PBEsol run on indium(III) arsenide, (110) slab, about 11 Å thick, with Sb for the outermost As finished: mean distance to the nearest neighbour = 2.645 Å, height between the outermost atoms = 9.604 Å, distance from a replaced site to the nearest atom of the rest of the film = 2.757 Å
PBE run on IrCo4 in C2/m, (001) surface, 5.4 Å film finished: mean distance to the nearest neighbour = 2.463 Å, distance between the film's outermost nuclei = 4.194 Å, shortest distance between two atoms = 2.452 Å